Simulation summary

| compound | case | theory | remark | result |
|---|---|---|---|---|
| O vacancy with added H near the interface of orthorhombic Hf0.5Zr0.5O2(100) on amorphous Al2O3 | 0.0 Å into the a-Al2O3 from interface 1 | HSE06 | one site in one model; a metastable level; this method missed its lab check | Fermi energy, from the orthorhombic Hf0.5Zr0.5O2 VBM, at which charge states +1 and 0 are equally stable 5.12 eV; Fermi energy, from the orthorhombic Hf0.5Zr0.5O2 VBM, at which charge states 0 and -1 are equally stable 5.03 eV |
| interstitial H near the interface of orthorhombic Hf0.5Zr0.5O2(100) on amorphous SiO2 | 6.4 Å into the amorphous SiO2 from interface 1, bonded to 1 O at charge +1, bonded to 1 Si at charge -1 | TASK | one site in one model; its depth differs with its charge; the same calculation in HSE06 missed its lab check | Fermi energy, from the orthorhombic Hf0.5Zr0.5O2 VBM, at which charge states +1 and -1 are equally stable 3.62 eV |